Calculated properties

r2SCAN meta-GGA predicts that BaMg2LaCu (space group P4/mmm) has a ΔEf of 0.03 eV/atom.

BEEF-vdW predicts that rhombohedral Mg4PdZn2 (space group No. 166) has a ΔEf of -0.24 eV/atom.

MACE-MPA-0 (machine-learned potential) predicts that triclinic CCdTS (space group No. 1) has a ΔEf of -0.35 eV/atom.

r²SCAN+D3(BJ) gives trigonal Ca2PbCl6 (space group No. 163) a ΔEf of -2.29 eV/atom.

r²SCAN+D3(BJ) predicts that trigonal SnSeTe (space group No. 164) has a ΔEf of -0.08 eV/atom.

MS2 predicts that monoclinic LiPO2 (space group No. 11) (remark: doubtful: it includes the strain energy of another functional's geometry) has a ΔEf of -1.73 eV/atom.

PET-OMat-S (machine-learned potential) gives tetragonal silver zinc tin sulfide (space group No. 112) a ΔEf of -0.40 eV/atom.

r²SCAN+D3(BJ) predicts that monoclinic TiMo2S3Se3 (space group No. 8) has a ΔEf of -0.99 eV/atom.

rVV10 predicts that BiSb2Te4 (space group R-3m) has a ΔEf of -0.10 eV/atom.

DFT-LDA predicts that tetragonal FePt2Ag (space group No. 123) has a ΔEf of -0.10 eV/atom.

r2SCAN meta-GGA predicts that tetragonal NiInGaTe4 (space group No. 82) (remark: doubtful: it includes the strain energy of another functional's geometry) has a ΔEf of -0.26 eV/atom.

BEEF-vdW predicts that cubic Co3Ga (space group No. 225) has a ΔEf of -0.09 eV/atom.